First-principles data

C₁₅H₁₄BrNO₃ (P1̄, No. 2)
functional: r²SCAN+rVV10
calculated least direct gap: 2.91 eV

sodium lithium chloride (Na₄LiCl₅) (C2/m, No. 12)
functional: HSE06 hybrid DFT
calculated least direct gap: 6.69 eV
calculated band gap with spin-orbit coupling: 6.65 eV

holmium thulium yttrium nitride (HoTm₂YN₄) (P2/m, No. 10)
functional: HSE06 hybrid DFT
remark: 4f levels left out
calculated least direct gap: 0.99 eV

nickel tantalum oxide (Ni₄Ta₂O₉) (P3̄c1, No. 165)
functional: HSE06 hybrid DFT
calculated least direct gap: 4.76 eV
calculated band gap with spin-orbit coupling: 4.60 eV